Simulation summary

Formula	Space group	Case	Method	Remark	Result	observed
tetragonal calcium tungstate	-	under uniaxial strain of +1.5% in the [001] direction	DD-RSH-CAM	-	theoretical band gap 7.53 eV	-
KHCl₂	R3̄m, No. 166	-	HSE06	-	theoretical lowest direct bandgap 6.676 eV	-
Zr5Ni3	P4/mmm	-	PET-OMat-S (machine-learned potential)	-	C44 36.42 GPa; Hill-averaged Poisson ratio 0.368; speed of sound (longitudinal, polycrystalline) 4.646 km/s; polycrystalline transverse sound velocity 2.125 km/s; θ_D from the mean sound velocity 271.8 K	-
Ti3C2	C2/m	-	HSE06	doubtful: it includes the strain energy of another functional's geometry	ΔE_f -0.96 eV per atom	-
Fe₃PdC	Pm3̄m, No. 221	-	rVV10	-	total magnetic moment per atom 1.30 μB per atom	-
Al5As3Se3	Pmm2	-	PET-MAD-S 1.6 (machine-learned potential)	-	ΔE_f -0.79 eV per atom	-
chalcopyrite ZnGeAs2	I-42d	-	WC	doubtful: it includes the strain energy of another functional's geometry	ΔE_f -0.13 eV per atom	formation enthalpy -73.2 kJ/mol
Mg₆NiPtPd₄	I4/mmm, No. 139	-	BEEF-vdW	-	ΔE_f -0.66 eV per atom	-
Co₂AlGe₂	P3̄m1, No. 164	+2% (0001) biaxial strain, out-of-plane dimension fixed	r2SCAN	-	lowest zone-center optical phonon frequency (negative if imaginary) 134.9 cm-1	-
InGa₂BSb₄	Pm, No. 6	(001)-plane biaxial strain: +3%	PBEsol	doubtful: the average over energy may be far from the value at the Fermi level itself, and can even change the other way	density of states N(E) averaged over approximately E_F ± 0.2 eV 0.084 states/eV per atom	-
Ba2SrZn	P4mm	-	PET-OMAD-S (machine-learned potential)	-	volume per atom 42.5 Å³ per atom	-
Ga3NAs2	Imm2	-	r2SCAN	-	density of states N(E) averaged over approximately E_F ± 0.2 eV 0.020 states/eV per atom	-
Ta₄CN	P3̄m1, No. 164	-	r²SCAN+SOC	-	density of states N(E) averaged over approximately E_F ± 0.2 eV 0.353 states/eV per atom	-
HfTi₂AlB	P4/mmm, No. 123	-	HSE06	without LO-TO splitting	maximum zone-center phonon frequency (no LO-TO splitting) 718 cm-1	-
Sn₂CGe	P6₃mc, No. 186	(101̄0)-plane biaxial strain: -3.6%	PBEsol	-	density of states N(E) averaged over approximately E_F ± 0.2 eV 0.206 states/eV per atom; strain energy 26.90 meV/atom; avg. in-plane stress (+ = tension) -5.580 GPa	-
scheelite-type zirconium silicate	-	at 10 GPa	PBEsol	-	static dielectric constant 15.2	ZrSiO4 (phase not stated) at ambient pressure: static permittivity 12.6
Pb₃MgS₄	R3̄m, No. 166	-	PBEsol	-	ΔE_f -0.75 eV per atom	-
NaFeO3	R-3	-	HSE06	-	mass per unit volume 3.831 g/cm³; average nearest-neighbour interatomic distance 1.913 angstrom; lattice constant a 4.931 angstrom; c-axis lattice parameter 15.66 angstrom; Na-site bond length averaged over the 6 nearest neighbours 2.380 angstrom	-
Nb₄W₃Mo₂	P3̄m1, No. 164	-	r2SCAN	-	electron-phonon resistivity at 300 K 5.3 μΩ cm	-
BaZn	Pm3̄m, No. 221	-	r2SCAN	-	volume per atom 33.8 Å³ per atom	-
Sr₃CaSe₈	P2, No. 3	under uniaxial strain of +1.6% in the [001] direction	HSE06	-	volume per atom 28.7 Å³ per atom	-
rock-salt barium telluride	-	(001)-plane biaxial strain: -1.5%	PBEsol	without LO-TO splitting	maximum zone-center phonon frequency (no LO-TO splitting) 107 cm-1	-
Ag3TaSSe3	R3m	-	PBEsol	-	bulk modulus B_0 26 GPa	-
iodine monochloride	P2₁/c, No. 14	-	rVV10	-	lattice constant a 11.65 angstrom; unit cell dimension b 4.319 angstrom; c-axis lattice parameter 11.98 angstrom; mass per unit volume 4.043 g/cm³; average nearest-neighbour interatomic distance 2.546 angstrom; β angle of the conventional unit cell 117.8 °	density 3.85 g/cm³ (298 K)